formula & symmetry & case & theory & remark & result \\
\hline
a regular Si-O bond near the interface of SiO2 on the polar faces of 4H-SiC (model 3) & - & 0.2 Å into the amorphous SiO2 from interface 1, the Si face, (0001), of 4H-SiC against SiO2, total charge 0, reaction: Si-O + HF → Si-F + H-O & r2SCAN meta-GGA & one path at one site in one model; only H's modes are counted, with one too many at the saddle; not checked against measurements & zero-point energy contribution to the forward reaction barrier for hydrogen (¹H) 0.013 eV; ΔZPE of the forward barrier for D 0.010 eV; ΔE_ZPE,rev (H) 0.001 eV; ΔE_ZPE,rev (D) 0.000 eV; change in reaction energy due to zero-point energy, for hydrogen 0.013 eV; ZPE correction to ΔE_rxn with D in place of H 0.009 eV \\
decomposition of Co(CH₂CHCH₂)(CO)₃* to Co(CH₂CHCH)(CO)₃* + H* over silicon-terminated CoSi₂(111) with preadsorbed chlorine (8.1 atoms/nm²) & - & 1.49 nm² cell & optB88-vdW//rev-vdW-DF2 & the same calculation in rev-vdW-DF2 missed its lab check on clean surfaces' barriers; the barrier may be too high, as the path starts above the reactants' lowest state; the layer rearranges into a higher form than its reference, and a lower one may exist & TS energy vs. gas-phase reactant 1.42 eV \\
solid Hf(C15H39N4Si3)(Me) (C15H39N4Si3 has SMILES C[Si](C)(C)[N-]CCN(CC[N-][Si](C)(C)C)CC[N-][Si](C)(C)C) & - & molecular crystal, space group Pbca, 8 formula units per primitive cell, hypothetical packing copied from the Zr analogue & PBE0-D4//rev-vdW-DF2 & the same calculation in rev-vdW-DF2 missed its lab check on differences between like compounds & static sublimation energy without vibrational contributions 105.4 kJ/mol; estimated sublimation enthalpy ΔH_sub at 298 K (static ΔE_sub − 2RT) 100.5 kJ/mol; D4 vdW part of the vibrationless sublimation energy 125.7 kJ/mol \\
AlN(101̄0) (clean surface) & - & Cl atom (bonded to Ta) of intact adsorbed TaCl5, coverage 1.08 per nm² & r2SCAN ΔSCF on r2SCAN+rVV10 geometries & its lab check passed, but had no case like this; partly dissociated, with a bond stretched by over 18%; at best metastable, as a reacted form is lower & Cl 2p3/2 binding energy (referenced to the vacuum level of the adsorbate-free surface, calibrated to one measured line) 203.21 eV \\
C & Fd-3m & Ti on C's site, charge +1, spin 1/2, about C1 symmetry & DD-PBE0 on HSE06 geometries & - & integrated spin density summed over all C sites 0.81 electrons; integrated spin density summed over all Ti sites 0.19 electrons \\
surface reaction CH₃OH_ads → CH₃O_ads + H_ads on Ir(211) with 1.8 × 10¹⁴ cm⁻² of preadsorbed CH₂CHCH₂ & - & 1.09 nm² cell & RPBE//rev-vdW-DF2 & any barrier to entering the layer is left out & TS energy vs. gas-phase reactant 0.46 eV \\
wurtzite GaN & P63mc & B on Ga's site next to a vacancy of Ga, in its lowest form at each charge & r2SCAN meta-GGA & not checked against measurements & (−1/−2) defect level above the top of the valence band 1.42 eV; pressure derivative of the (-1/-2) level position above the valence-band maximum 4 meV/GPa; pressure coefficient of the (-1/-2) transition level relative to the conduction band, as depth below the CBM 32 meV/GPa \\
fluorinated In₂O₃(111) (bixbyite) with 3.4 μ-F per nm² & - & recoil ejection of InF from the surface, kick along the outward normal to the group InF as a whole with ligands that it shared with its neighbours, which has 3 In-O, 2 In-F and 2 F-In bonds to the surface and whose In lies 1.50 Å below the highest atom, 1.78 nm² cell at 0 K & r2SCAN meta-GGA & - & average QTAIM charge of the F atoms directly bonded to it before the impulse -0.78 e; average QTAIM charge of the In atoms directly bonded to it before the impulse 1.96 e; average QTAIM charge of the O atoms directly bonded to it before the impulse -1.27 e \\
carborundum & P6₃mc & primary knock-on carbon atom, 4H polytype, on one of the polytype's inequivalent sites, bonded to 4 Si, 192-atom cell at 0 K, kicked along [0.01 0.04 -0.05 1], 69° from pointing at a bonded neighbour, on a line that passes 0.1 Å from the Si atom 3.1 Å ahead, one trajectory after a recoil of 67.5 eV & r2SCAN molecular dynamics & - & PKA displacement at t = 2.4 fs 0.78 angstrom; PKA displacement at t = 3.44 fs 1.11 angstrom; PKA displacement at t = 4.86 fs 1.55 angstrom; PKA displacement at t = 7.12 fs 2.14 angstrom; PKA displacement at t = 10.87 fs 2.13 angstrom; PKA displacement at t = 16.29 fs 1.53 angstrom \\
acetic acid adsorbed on fluorinated bixbyite Y2O3(111), with 9.3 F per nm² & - & coverage 0.52 per nm², reacted: split into C2H3O2 (on Y) and H (on O), 1 O-H bond opened & ωB97M-V//r2SCAN+rVV10 & not checked against measurements; one of several forms of this termination; other products may be lower & adsorption energy with surface reaction, referenced to the gas-phase molecule (exothermic negative) -1.76 eV \\
thermal ALD of Mo5Si3 on Si-terminated Mo5Si3(110) from Mo(C6H6)2, then SiH2I2 & - & doses: 10 Pa for 2 s then 100 Pa for 10 s, with 5 s purges & a mean-field microkinetic model on RPBE//rev-vdW-DF2 (worse than guessing on published processes) & this model missed its lab check; the model has no sink for the precursor's carbon, so any that stays limits growth; some by-products' volatility is assumed; no growth of Mo5Si3; that may be false, as this functional puts deposition too far uphill & net Mo GPC at 400 °C 0.00 atoms/nm²; net Si GPC at 400 °C 0.00 atoms/nm² \\
MgO & Fm-3m & Tc on Mg's site, charge +3, spin 1, about D4h symmetry, nucleus: Mg with 6 O at 2.03 to 2.18 Å, 3.06 Å from the atom with the most spin, mean of 8 alike & DD-PBE0 on HSE06 geometries & - & CQ(²⁵Mg) -2.87 MHz; integrated spin magnetization in the atom's Voronoi volume 0.002 electrons \\
anatase polymorph of TiO₂ with 1 La and 1 Sb incorporated substitutionally at Ti sites for every 16 formula units & - & lowest arrangement found, stress-free, space group Pm, the ideal anatase cell's axes a ≤ b & DFT-LDA & the same calculation in PBEsol on the r2SCAN+rVV10 structure missed its lab check; functionals give different space groups & a-axis high-frequency permittivity ε∞ 6.28; high-frequency dielectric constant along b 6.34; high-frequency relative permittivity parallel to the c axis 5.75 \\
hafnium metal & P6₃/mmc & C at a vacancy trap site, vacancies in equilibrium, under 1 bar each of CH4 and H2, if no compound forms & r2SCAN meta-GGA & not checked against measurements; a site further from the vacancy may bind it more & log10 of the carbon solubility (atoms per host atom) at 100 °C -12.9; log10 of the carbon solubility (atoms per host atom) at 400 °C -4.5 \\
H-decorated V_O near the interface between the (001) face of monoclinic HfO₂ and amorphous SiO₂ & - & 0.8 Å into the monoclinic HfO2 from interface 2 & HSE06 hybrid DFT & one site in one model & net spin magnetic moment in charge state -1 0.00 Bohr magnetons; shortest bond distance from the H atom, to a neighbouring Hf, charge state -1 1.913 angstrom; IAO charge on the hydrogen atom (q = -1) -0.29 e \\
iridium monosilicide & Pnma & Ar at a vacancy trap on the Ir sublattice & r2SCAN+rVV10 on rescaled r2SCAN geometries & not checked against measurements; the small cell strains the interstitial, raising its energy & log₁₀ cv for 50% Ar trapping at 100 °C (cv in vacancies per host atom) -31.6; log₁₀ cv for 50% Ar trapping at 400 °C (cv in vacancies per host atom) -17.6; log₁₀ cv for 50% Ar trapping at 800 °C (cv in vacancies per host atom) -11.1 \\